First-principles data

Q: What does ωB97X-D3(BJ) give for the product complex of the gas-phase reaction RuCp2 + SiF(OSiH3)3 → RuCpF + Si(OSiH3)3(cyclo[CHCHCHCHCH]) (singlet; second reactant: a molecular model of a fluoride; surface modeled: silica)?
A: The molar entropy at 298 K and 1 bar referenced to the isolated reactants is -197.8 J/(mol K) and the sum of Hirshfeld atomic charges Σq over the fragment from reactant 1 is 0.44 e.

Task: estimate the harmonic transition-state theory on rev-vdW-DF2 result for the surface reaction MoO(NH)Cl4(ads) + H(ads) → MoO(NH)Cl3(ads) + HCl(ads) on Mo/N-terminated β-Mo2N(001) (remark: this method missed its lab check on barriers; a much lower path may exist; only an estimate, as no saddle converged; further bonds break past the saddle).
Answer: log10 of the forward reaction rate per site in s⁻¹ at unit coverages and 200 °C -12.1, log10 of the forward reaction rate per site in s⁻¹ at unit coverages and 300 °C -7.5, log10 of the forward reaction rate per site in s⁻¹ at unit coverages and 400 °C -4.4 and common logarithm of the rate constant of the back reaction in s⁻¹ per site, at 300 °C and unit coverages -13.1

Q: What does optB88-vdW//rev-vdW-DF2 give for the dissociation of adsorbed HCO into adsorbed CH and O on CHC-precovered Rh(111) (4.0 CHC per nm²) (1.01 nm² cell) (remark: the same calculation in rev-vdW-DF2 missed its lab check on clean surfaces' barriers; the surface itself rearranges; the layer rearranges into a lower form than its reference; counts from the reactant's rearranged layer)?
A: The activation barrier relative to the adsorbed reactant is 1.68 eV.

Task: estimate the DD-r2SCAN result for Hg incorporated on the Si sublattice (Hg_Si) in quartz (SiO2) (space group P3221, No. 154) (net spin 0 μB at charge 0 and 1 μB at charge -1, in a metastable form at charge -1) (remark: a lower electronic state was found; other motions may carry the capture; the carrier changes its orbital on the way; one vibration describes it poorly; such barriers missed their lab check, and real ones can be far lower).
Answer: Marcus-theory energy barrier to hole capture, initial charge -1 0.00 eV

Q: What does transition-state theory on rev-vdW-DF2//r2SCAN+rVV10 give for tricarbonyl(trimethylenemethane)ruthenium adsorbed on a full inhibitor layer of pyridine (bound by pyridine → C5H4N* + H*; 3.8 per nm²), less one molecule per cell, on bare C54 TiSi2(001) surface (1.57 nm² cell, gas at 10 Pa) (remark: not checked against measurements; the slab has a lower form; with estimated vibrations)?
A: The log10 of the equilibrium fractional coverage of the molecular (non-dissociated) precursor state at 250 °C, ignoring its reactions is -9.0.

Q: What does ωB97M-V/SMD//B3LYP-D4 give for F⁻ attack on a GeH(GeH3)(SiH3)-SiH3 cluster representing SiGe with Ge–Si bond rupture in aqueous medium (3 further explicit waters, etchant at 1 mol/L, direct path with no adduct) (remark: this method missed its lab check)?
A: The reactant complex (RC) electronic energy relative to infinitely separated reactants is -24.4 kJ mol⁻¹, the electronic energy of the first intermediate relative to the separated reactants (with the bond broken and a new group on the center) is 108.0 kJ/mol, the electronic energy of IM2 (bond cleaved, new group attached to the centre) with respect to the isolated reactants is 105.8 kJ mol⁻¹, the relative electronic energy of TS3 (H transfer, separated reactants set to zero) is 124.4 kJ mol⁻¹ and the electronic energy of the post-reactive complex measured from the reactants at infinite separation is 7.8 kJ mol⁻¹.

Q: What does r2SCAN give for Cu in an interstitial position (Cu_i) in cubic Nb (space group Im-3m, No. 229) (remark: not checked against measurements)?
A: The impurity formation energy of Cu with μ_Cu = E_bulk(Cu) is 2.72 eV.

Task: estimate the optB88-vdW//rev-vdW-DF2 result for *CHNCC → *CCNC + *H on the Al/Co-terminated CoAl(110) facet (remark: the same calculation in rev-vdW-DF2 missed its lab check; the program warned about an electronic state).
Answer: activation barrier relative to the adsorbed reactant 0.63 eV

Task: estimate the r2SCAN result for AlN (wurtzite, overall cation-site occupancy: Mg 25%, Zr 25%, adjacent basal planes filled with dopants in turn) (stress-free, Al24Mg12Zr12N48 cell, single domain) (remark: not checked against measurements).
Answer: stress-form piezoelectric constant (e33) 1.47 C/m², stress-form piezoelectric constant (e31) -0.49 C/m², stress-form piezoelectric constant (e15) -0.44 C/m² and effective piezoelectric stress coefficient e31,f of a clamped film -1.21 C/m²

Task: estimate the LAK on r2SCAN geometries result for a Ga atom (bonded to 4 O; 2.24 Å from the defect) at an O vacancy (charge +2; the missing O was bonded to 1 In and 2 Ga; nearest metals Ga at 1.9 Å, Ga at 2.2 Å, In at 2.7 Å, Ga at 3.2 Å and Zn at 3.5 Å) in low-density amorphous structure of InGaZnO4 at 5.24 grams per cubic centimetre (remark: such values missed their lab check; a learned potential made the glass).
Answer: ⁷¹Ga NMR quadrupolar coupling parameter C_Q 16.9 MHz

Q: What does r2SCAN give for 3C-SiC (F-43m) with Bi on 0.926% of the Si sites (4.5×10²⁰ cm⁻³) (periodic array of neutral dopants, at the undoped r2SCAN lattice, no spin-orbit coupling) (remark: not checked against measurements)?
A: The free electrons per dopant is 1.

Q: What does HSE06 on r2SCAN geometries give for an In atom (bonded to 5 O at 2.08 to 2.25 Å) in In-Zn-O in the amorphous phase (In:Zn at. ratio 5:1) (defect-free, quenched sample 1) (remark: such values missed their lab check, which had only other elements; a learned potential made the glass; the sign means little, as η is near 1)?
A: The indium-115 quadrupolar coupling C_Q is 140 MHz.

Q: What does PBEsol give for the band of the symmetric B-H stretch of BH2 bonded to two Ge (one mode per cell) at the reacting site after the step BH3(g) + H* → BH2* + H2(g) (at a surface Ge atom next to Ge) on Si(001)-(2×1) surface covered with adsorbed hydrogen (2.4 nm² cell) (remark: the product may have lower forms)?
A: The ν̃_harm is 2445 cm^-1.

Q: What does HSE06 give for Cr incorporated on the Si sublattice (Cr_Si) in 4H-SiC (space group P63mc, No. 186) (on the quasi-cubic site of Si, net spin 2 μB at charge 0 and 3 μB at charge -1)?
A: The trap level E_t − E_v (1-/0) is 2.35 eV and the trap depth E_c − E_t (1-/0) is 0.79 eV.
When SiC (4H, P63mc) is measured, the defect level below the conduction band is 0.18 eV (for Cr, acceptor, cubic site, DLTS and radiotracer) and the defect level below the conduction band is 0.74 eV (for Cr, acceptor, Cr3 centre, DLTS and radiotracer).

Task: estimate the r2SCAN result for an O atom (bonded to 3 In; 3.63 Å from the defect) at an O vacancy (charge 0; the missing O was bonded to 4 In; nearest metals In at 1.7 Å, In at 1.9 Å, In at 2.4 Å, In at 2.7 Å and In at 3.5 Å) in amorphous In-Ga-Zn oxide (In:Ga:Zn = 4:1:1) (remark: such values missed their lab check; a learned potential made the glass).
Answer: C_Q (e²qQ/h) of ¹⁷O 3.34 MHz and η_Q 0.37

Task: estimate the RPBE result for B2 LuMg (space group Pm-3m).
Answer: a 3.772 Å
In the lab, it shows a = 3.727 Å (CsCl type, 298 K).

Q: What does r2SCAN+rVV10 give for the reaction O-H* + MoOCl4 → O-MoOCl3* + HCl at a full inhibitor layer of aniline (bound by aniline + OH* → C6H6N* + H2O; 4.5 per nm²), less one molecule per cell, on non-crystalline Al2O3 with 7.2 surface OH groups per square nanometer (1.11 nm² cell) (remark: not checked against measurements; one patch of a glass that a learned potential made; the slab has a lower form)?
A: The E(separated products) − E(separated reactants) is 0.89 eV.

Task: estimate the PBE0-D3(BJ) on r2SCAN+rVV10 geometries result for one Ne atom in amorphous silicon oxycarbide with 9% C and no H (modelled as Si42C10O64) (at one cell's lowest site, centred 3.03 Å from the nearest atom of the undisturbed glass, closest contact Ne to O 3.04 Å) (remark: not checked against measurements; the glass is a bond-switching model).
Answer: insertion energy (from the gas phase, negative when bound) -0.08 eV

Task: estimate the r2SCAN result for Mo substituting for Si at the coincidence interface of tetragonal MoSi2(110) with Ta-terminated WC-type TaN(0001) (one antisite atom per 0.71 nm², matched at 4:9 surface cells, rotated by 0.1°, TaN strained by 2.8% and 2.5%) (remark: not checked against measurements; an idealized interface, with no sites tried inside the TaN; the host has moments that may be an artifact; the conductor would break within itself first).
Answer: surface segregation energy of an antisite defect in bulk MoSi2 to the MoSi2 fracture surface, negative if bound -3.05 eV

Q: What does r2SCAN give for a defect pair of Si incorporated on the Ga sublattice and H in an interstitial position (Si_Ga–H_i) in GaP (in its lowest form at each charge) (remark: the pair may not be bound; not checked against measurements)?
A: The trap level E_t − E_v (0/2+) is 0.31 eV, the ∂(ε(+2/0) − E_VBM)/∂P is -36 meV/GPa and the rate of change with pressure of E_C − E_T for the (+2/0) level is 17 meV/GPa.

Q: What does r2SCAN give for oxygen vacancy near the a-ZrO2/a-Al2O3 interface (0.1 Å into the amorphous Al2O3 from interface 1, at a site bonded to 1 Al + 2 Zr) (remark: one site in one model; one charge is only metastable; the glass itself may hold the carrier; the defect moves or rebonds away from this site; the same calculation in HSE06 missed its lab check)?
A: The (+1/-1) charge transition level above the VBM of amorphous ZrO2 is 4.21 eV.

Task: estimate the HSE06 result for Sr incorporated on the Hf sublattice (Sr_Hf) in monoclinic HfO2 (net spin 2 μB at charge +2 and 1 μB at charge +1, in a metastable form at charge +2) (remark: from an extrapolated curve; such values missed their lab check).
Answer: relaxation energy in charge state +2, from the equilibrium geometry of charge state +1 1.16 eV and Huang-Rhys parameter for charge state +2, from the relaxed geometry of charge state +1 40

Q: What does r2SCAN+rVV10 give for wurtzite-structure GaN containing 4.17 at.% calcium and 2.08 at.% niobium relative to total cations (stress-free, one quasi-random Ga45Ca2NbN48 cell) (remark: not checked against measurements)?
A: The open-circuit LA velocity along c, v_L^D is 7.81 km s⁻¹.

Task: estimate the PBE0-D3(BJ)//ωB97X-D3(BJ) result for the gas-phase dissociative electron attachment e⁻ + TeCl(NEtMe) → TeCl + NEtMe⁻ (remark: not checked against measurements).
Answer: thermodynamic threshold (T = 0 K) 1.40 eV